Simulation summary

r2SCAN+SOC run on MnP-type PdSi (Pnma), -3% biaxial strain in the (001) plane finished: density of states within about 0.2 eV of the Fermi level = 0.276 states/eV per atom, energy relative to the unstrained cell = 19.53 meV/atom, mean in-plane stress, positive in tension = -7.179 GPa
r2SCAN+rVV10 run on Be2SnGeBi2As2 (C2, No. 5) (remark: doubtful: it includes the strain energy of another functional's geometry) finished: formation energy = 0.05 eV per atom
N12 run on MgLaCu2P2 (P-3m1) (remark: doubtful: it relaxed to a cell whose proportions differ from the given one's by over 8%) finished: volume = 16.2 Å³ per atom
r2SCAN run on zirconium tin oxide (ZrSnO4) (Pc, No. 7) finished: volume = 11.8 Å³ per atom